First-principles data

Task: estimate the DFT-r2SCAN result for YNbS4 in C2/c, monoclinic.
Answer: ΔHf -1.55 eV atom⁻¹

Task: estimate the HISS result for DyPd2Pb in Fm-3m, cubic.
Answer: theoretical band gap Eg 0.00 eV